DFT results

Formula, System, Functional, Remark, Stable charge with the Fermi level at the VBM of amorphous InGa3Zn2O8 [e], Stable charge with the Fermi level at the CBM of amorphous InGa3Zn2O8 [e]
Ga_Hf defect near the interface between amorphous HfO₂ and the amorphous InGa₃Zn₂O₈ beneath it, "1.5 Å into the amorphous HfO2 from interface 2, at a site bonded to 6 O", HISS, one site in one model; shallow levels aren't counted, 1, -1